BaPd5 (P6/mmm); DFT (r2SCAN); high-frequency edge of the phonon DOS: 243 cm⁻¹; first moment of the normalized phonon density of states: 119 cm⁻¹; first-moment Debye temperature: 228 K; width of the largest phonon bandgap: 0 cm⁻¹; zero-point vibrational energy (ZPVE): 22.1 meV/atom; specific isochoric heat capacity cv at T = 298 K: 0.216 J/g·K
SnGeTe2 (R3m); r2SCAN+rVV10 (remark: may be too low, without LO-TO splitting); high-frequency edge of the phonon DOS: 186 cm⁻¹
ice XI (water); r2SCAN+rVV10; high-frequency edge of the phonon DOS: 3401 cm⁻¹; highest LO phonon frequency at Γ: 3401 cm⁻¹; first moment of the normalized phonon density of states: 1265 cm⁻¹; first-moment Debye temperature: 2428 K; width of the largest phonon bandgap: 1347 cm⁻¹; zero-point vibrational energy (ZPVE): 235.3 meV/atom; vs lab value: H2O (ice, P63/mmc): Debye temperature = 315 K (calorimetric)
monoclinic Ag₃InF₇ (#8); DFT (r2SCAN) (remark: has imaginary modes; may be too low, without LO-TO splitting); high-frequency edge of the phonon DOS: 476 cm⁻¹
PrP3O9 (C2221); DFT (r2SCAN); high-frequency edge of the phonon DOS: 1368 cm⁻¹; highest LO phonon frequency at Γ: 1363 cm⁻¹
MgPtTeO6 (P-31c); DFT (r2SCAN); high-frequency edge of the phonon DOS: 706 cm⁻¹; highest LO phonon frequency at Γ: 706 cm⁻¹; first moment of the normalized phonon density of states: 412 cm⁻¹; first-moment Debye temperature: 791 K; width of the largest phonon bandgap: 109 cm⁻¹; zero-point vibrational energy (ZPVE): 76.7 meV/atom
tetragonal cadmium telluromolybdate (#113); r2SCAN+rVV10; high-frequency edge of the phonon DOS: 974 cm⁻¹; highest LO phonon frequency at Γ: 974 cm⁻¹; first moment of the normalized phonon density of states: 349 cm⁻¹; first-moment Debye temperature: 669 K; width of the largest phonon bandgap: 109 cm⁻¹; zero-point vibrational energy (ZPVE): 64.9 meV/atom
monoclinic calcium dodecahydro-closo-dodecaborate (#15); DFT (r2SCAN); high-frequency edge of the phonon DOS: 2650 cm⁻¹; highest LO phonon frequency at Γ: 2650 cm⁻¹; first moment of the normalized phonon density of states: 1018 cm⁻¹; first-moment Debye temperature: 1953 K; width of the largest phonon bandgap: 1383 cm⁻¹; zero-point vibrational energy (ZPVE): 189.4 meV/atom
Sr4Ti3O10 (I4/mmm); DFT (r2SCAN); high-frequency edge of the phonon DOS: 831 cm⁻¹; highest LO phonon frequency at Γ: 751 cm⁻¹; first moment of the normalized phonon density of states: 311 cm⁻¹; first-moment Debye temperature: 596 K; width of the largest phonon bandgap: 42 cm⁻¹; zero-point vibrational energy (ZPVE): 57.8 meV/atom
Ca2IrO4 (Cmmm); DFT (r2SCAN) (remark: has imaginary modes; may be too low, without LO-TO splitting); high-frequency edge of the phonon DOS: 575 cm⁻¹
tetragonal BiCu₂O₄ (#88); DFT (r2SCAN) (remark: may be too low, without LO-TO splitting); high-frequency edge of the phonon DOS: 635 cm⁻¹
triclinic Ag(AsF₆)₂ (#2); r2SCAN+rVV10; high-frequency edge of the phonon DOS: 781 cm⁻¹; highest LO phonon frequency at Γ: 781 cm⁻¹; first moment of the normalized phonon density of states: 337 cm⁻¹; first-moment Debye temperature: 646 K; width of the largest phonon bandgap: 83 cm⁻¹; zero-point vibrational energy (ZPVE): 62.6 meV/atom
orthorhombic YRhO₃ (#62); DFT (r2SCAN); high-frequency edge of the phonon DOS: 655 cm⁻¹; highest LO phonon frequency at Γ: 655 cm⁻¹; first moment of the normalized phonon density of states: 352 cm⁻¹; first-moment Debye temperature: 674 K; width of the largest phonon bandgap: 0 cm⁻¹; zero-point vibrational energy (ZPVE): 65.4 meV/atom
monoclinic neodymium orthoantimonate (#14); DFT (r2SCAN); high-frequency edge of the phonon DOS: 777 cm⁻¹; highest LO phonon frequency at Γ: 777 cm⁻¹; first moment of the normalized phonon density of states: 357 cm⁻¹; first-moment Debye temperature: 685 K; width of the largest phonon bandgap: 0 cm⁻¹; zero-point vibrational energy (ZPVE): 66.4 meV/atom
HfZrO4 (P21); DFT (r2SCAN); high-frequency edge of the phonon DOS: 790 cm⁻¹; highest LO phonon frequency at Γ: 790 cm⁻¹; first moment of the normalized phonon density of states: 370 cm⁻¹; first-moment Debye temperature: 710 K; width of the largest phonon bandgap: 0 cm⁻¹; zero-point vibrational energy (ZPVE): 68.9 meV/atom
CuAuIn2Te4 (I-4); r2SCAN+rVV10 (remark: may be too low, without LO-TO splitting); high-frequency edge of the phonon DOS: 178 cm⁻¹
tetragonal Sr₂NbVO₆ (#87); r2SCAN+U; high-frequency edge of the phonon DOS: 806 cm⁻¹; first moment of the normalized phonon density of states: 326 cm⁻¹; first-moment Debye temperature: 626 K; width of the largest phonon bandgap: 80 cm⁻¹; zero-point vibrational energy (ZPVE): 60.7 meV/atom; specific isochoric heat capacity cv at T = 298 K: 0.477 J/g·K
marcasite-type ruthenium diantimonide; DFT (r2SCAN) (remark: may be too low, without LO-TO splitting); high-frequency edge of the phonon DOS: 257 cm⁻¹
KNaZnO2 (C2/c); DFT (r2SCAN); high-frequency edge of the phonon DOS: 557 cm⁻¹; highest LO phonon frequency at Γ: 557 cm⁻¹; first moment of the normalized phonon density of states: 247 cm⁻¹; first-moment Debye temperature: 473 K; width of the largest phonon bandgap: 10 cm⁻¹; zero-point vibrational energy (ZPVE): 45.9 meV/atom
cerussite (lead carbonate) (#62); DFT (r2SCAN); high-frequency edge of the phonon DOS: 1509 cm⁻¹; highest LO phonon frequency at Γ: 1509 cm⁻¹; first moment of the normalized phonon density of states: 486 cm⁻¹; first-moment Debye temperature: 932 K; width of the largest phonon bandgap: 409 cm⁻¹; zero-point vibrational energy (ZPVE): 90.4 meV/atom
orthorhombic Ca₂MgSbAs (#36); r2SCAN+rVV10; high-frequency edge of the phonon DOS: 303 cm⁻¹; highest LO phonon frequency at Γ: 303 cm⁻¹; first moment of the normalized phonon density of states: 161 cm⁻¹; first-moment Debye temperature: 308 K; width of the largest phonon bandgap: 0 cm⁻¹; zero-point vibrational energy (ZPVE): 29.9 meV/atom
Ba2Hf7O16 (R-3); DFT (r2SCAN); high-frequency edge of the phonon DOS: 773 cm⁻¹; first moment of the normalized phonon density of states: 336 cm⁻¹; first-moment Debye temperature: 645 K; width of the largest phonon bandgap: 34 cm⁻¹; zero-point vibrational energy (ZPVE): 62.6 meV/atom; specific isochoric heat capacity cv at T = 298 K: 0.274 J/g·K
orthorhombic Ba₃NbF₁₀ (#63); DFT (r2SCAN); high-frequency edge of the phonon DOS: 553 cm⁻¹; highest LO phonon frequency at Γ: 553 cm⁻¹; first moment of the normalized phonon density of states: 236 cm⁻¹; first-moment Debye temperature: 453 K; width of the largest phonon bandgap: 0 cm⁻¹; zero-point vibrational energy (ZPVE): 43.9 meV/atom
orthorhombic Mn(OH)Cl (#62); r2SCAN+U+rVV10; high-frequency edge of the phonon DOS: 3773 cm⁻¹; highest LO phonon frequency at Γ: 3773 cm⁻¹; first moment of the normalized phonon density of states: 591 cm⁻¹; first-moment Debye temperature: 1133 K; width of the largest phonon bandgap: 2942 cm⁻¹; zero-point vibrational energy (ZPVE): 109.8 meV/atom
YZr5O12 (P1); DFT (r2SCAN); high-frequency edge of the phonon DOS: 747 cm⁻¹; highest LO phonon frequency at Γ: 730 cm⁻¹; first moment of the normalized phonon density of states: 356 cm⁻¹; first-moment Debye temperature: 683 K; width of the largest phonon bandgap: 0 cm⁻¹; zero-point vibrational energy (ZPVE): 66.2 meV/atom
hexagonal K₃Mo₂O₇Br (#194); DFT (r2SCAN); high-frequency edge of the phonon DOS: 975 cm⁻¹; first moment of the normalized phonon density of states: 295 cm⁻¹; first-moment Debye temperature: 567 K; width of the largest phonon bandgap: 394 cm⁻¹; zero-point vibrational energy (ZPVE): 54.9 meV/atom; specific isochoric heat capacity cv at T = 298 K: 0.524 J/g·K
monoclinic MgCoP₄O₁₂ (#15); r2SCAN+U; high-frequency edge of the phonon DOS: 1379 cm⁻¹; highest LO phonon frequency at Γ: 1372 cm⁻¹; first moment of the normalized phonon density of states: 530 cm⁻¹; first-moment Debye temperature: 1017 K; width of the largest phonon bandgap: 102 cm⁻¹; zero-point vibrational energy (ZPVE): 98.6 meV/atom
tetragonal Ta₅W₃ (#123); DFT (r2SCAN); high-frequency edge of the phonon DOS: 191 cm⁻¹; first moment of the normalized phonon density of states: 142 cm⁻¹; first-moment Debye temperature: 273 K; width of the largest phonon bandgap: 0 cm⁻¹; zero-point vibrational energy (ZPVE): 26.4 meV/atom; specific isochoric heat capacity cv at T = 298 K: 0.131 J/g·K
monoclinic Nd₂MgRuO₆ (#14); DFT (r2SCAN); high-frequency edge of the phonon DOS: 693 cm⁻¹; highest LO phonon frequency at Γ: 693 cm⁻¹; first moment of the normalized phonon density of states: 331 cm⁻¹; first-moment Debye temperature: 635 K; width of the largest phonon bandgap: 0 cm⁻¹; zero-point vibrational energy (ZPVE): 61.6 meV/atom
hexagonal YFe₃ (#194); DFT (r2SCAN); high-frequency edge of the phonon DOS: 287 cm⁻¹; first moment of the normalized phonon density of states: 170 cm⁻¹; first-moment Debye temperature: 326 K; width of the largest phonon bandgap: 27 cm⁻¹; zero-point vibrational energy (ZPVE): 31.6 meV/atom; specific isochoric heat capacity cv at T = 298 K: 0.366 J/g·K
tetragonal MgHg₄S₅ (#119); r2SCAN+rVV10; high-frequency edge of the phonon DOS: 369 cm⁻¹; highest LO phonon frequency at Γ: 368 cm⁻¹
hexagonal AgCoS₂ (#194); DFT (r2SCAN); high-frequency edge of the phonon DOS: 415 cm⁻¹; first moment of the normalized phonon density of states: 247 cm⁻¹; first-moment Debye temperature: 473 K; width of the largest phonon bandgap: 0 cm⁻¹; zero-point vibrational energy (ZPVE): 45.9 meV/atom; specific isochoric heat capacity cv at T = 298 K: 0.376 J/g·K